1. wurtzite-stannite Cu2CdSiSe4, Te-on-Cu substitution, site fraction 1/8: LDA (remark: doubtful: it includes the strain energy of another functional's geometry) substitution energy E_sub 2.28 eV
2. Cd5HgSSe5 (R3), neutral Se vacancy (site 3 of 3), 24-atom cell: HSE06 calculated largest spacing between adjacent energy levels near the Fermi level 1.339 eV, calculated HOMO-LUMO energy gap ΔE_HL 1.339 eV
3. InSn3 (I4/mmm), Ag-on-In substitution, site fraction 1/9: PET-OMat-S (machine-learned potential) substitution energy E_sub 0.04 eV
4. ScIn5N6 (P31m): r2SCAN calculated largest spacing between adjacent energy levels near the Fermi level 0.991 eV, calculated HOMO-LUMO energy gap ΔE_HL 0.991 eV
5. (1 0 0)-oriented Sc3FeC4 surface (Immm), d_slab = 5.0 Å: r2SCAN+rVV10 magnetic moment per atom 0.39 μB per atom
6. V5Mn6Ga (C2/m), Sn-on-vanadium substitution (site 2 of 3), site fraction 1/10: r2SCAN+rVV10 (remark: doubtful: it includes the strain energy of another functional's geometry) substitution energy E_sub 0.21 eV
7. LiScIrSb (F-43m): BLYP electron effective mass 0.35 mₑ
8. Ru3Co3Ni2Al4 (P2/m): MS-PBEl DOS near E_F (about ±0.4 eV) 0.729 states/eV per atom, spin polarization ratio near the Fermi energy -0.39 %, maximum local spin moment 1.207 μB
9. (1 0 1)-oriented Zr2N2O surface (I4/mmm), d_slab = 3.8 Å: LDA E_vac − E_CBM 2.67 eV
10. TaW4MoN6 (P3m1), neutral W vacancy (site 4 of 4), 48-atom supercell, referenced to the pure elements: vdW-DF2 (remark: doubtful: it includes the strain energy of another functional's geometry) E_f -0.19 eV
11. HfFe4Pd (F-43m), neutral Hf vacancy, 24-atom cell: r2SCAN+rVV10 DOS near E_F (about ±0.4 eV) 0.674 states/eV per atom, spin polarization ratio near the Fermi energy -59.58 %, total magnetic moment per cell 41.53 μB, maximum local spin moment 2.781 μB
12. Sc2AlSi2 (C2/m), Ge substituting for Si, 1 in 12: HSE06 substitution energy E_sub 0.10 eV
13. brownmillerite-type Sr2In2O5, P-on-O substitution (site 1 of 3), site fraction 1/20: vdW-DF total magnetic moment per cell 1 μB, maximum local spin moment 0.628 μB
14. GeSiC (I-4m2), (100) surface, 10.0 Å film: r2SCAN calculated band-gap energy 0.00 eV
15. (11-20)-oriented GaAl2N2P surface (P3m1), d_slab = 10.0 Å: HISS calculated minimum direct band gap 1.568 eV
16. B2 PdAl (Pm-3m), Mn substituting for Pd, 1 in 16: HISS DOS near E_F (about ±0.4 eV) 0.281 states/eV per atom
17. (0 0 1)-oriented KInS surface (Cmcm), d_slab = 12.0 Å: HISS E_vac − E_CBM 2.70 eV
18. (1 1 0)-oriented La2NSeF surface (C2/m), d_slab = 3.8 Å: r2SCAN (remark: doubtful: the cells may differ in a second way, such as a distortion that only some of them made, so their differences needn't come from the stated change) E_surf 0.89 J m-2
19. Pt2PdTe3Se3 (P31m): r2SCAN+D3(BJ) density 9.251 g/cm³, ⟨d_NN⟩ 2.600 Å, unit cell dimension a 6.765 Å, c-axis length 5.056 Å, mean Te–neighbor distance (3 nearest neighbors) 2.650 Å, mean Se–neighbor distance (3 nearest neighbors) 2.584 Å
20. CSi2Ge (Pmn21): r2SCAN average volume per atom 15.4 Å³/atom
21. Pt9Zn2Sn (P4/mmm), Au substituting for Pt (site 1 of 4), 1 in 18: TM DOS near E_F (about ±0.4 eV) 0.649 states/eV per atom
22. Cd6HgSe7 (R3m), Zn-on-Cd substitution (site 4 of 6), site fraction 1/18: optB88-vdW (remark: doubtful: it includes the strain energy of another functional's geometry) substitution energy E_sub 0.00 eV
23. BiVO4 (C2), Sb substituting for Bi, 1 in 4: CAM-B3LYP calculated largest spacing between adjacent energy levels near the Fermi level 6.851 eV, calculated HOMO-LUMO energy gap ΔE_HL 6.851 eV
24. PbAt2 (P6_3mc), 2D sheet, N = 4 layers: r2SCAN+rVV10 ionization energy 5.86 eV
25. FeCo2Pt3Ni2 (P4mm), (110) surface, 9.4 Å film: PBEsol DOS near E_F (about ±0.2 eV) 1.295 states/eV per atom, spin polarization ratio near the Fermi energy -58.19 %, maximum local spin moment 3.005 μB
26. RhPt4 (I4/m): PBEsol DOS near E_F (about ±0.4 eV) 1.572 states/eV per atom
27. ordered Cd0.75Hg0.25Se (Pmn2_1), S-on-Se substitution (site 1 of 3), site fraction 1/16: r2SCAN+D3(BJ) (remark: doubtful: it includes the strain energy of another functional's geometry) substitution energy E_sub -0.17 eV
28. Ca2Cu3Al (P6_3/mmc): PBEsol average volume per atom 17.6 Å³/atom
29. AcOH (R-3m), P substituting for O, 1 in 8: HSE06 calculated largest spacing between adjacent energy levels near the Fermi level 1.799 eV, calculated HOMO-LUMO energy gap ΔE_HL 0.000 eV, total magnetic moment per cell 1 μB
30. BaPtZn (P-6m2), (11-20) surface, 4.4 Å film: r2SCAN+SOC (remark: doubtful) DOS near E_F (about ±0.2 eV) 0.377 states/eV per atom
31. (1 0 0)-oriented MgLaAgSi2 surface (I-4m2), d_slab = 6.4 Å: HSE06 calculated band-gap energy 0.00 eV
32. Ta4NbC5 (I4/m), (001) surface, 4.4 Å film: HSE12s (remark: doubtful) DOS near E_F (about ±0.2 eV) 0.250 states/eV per atom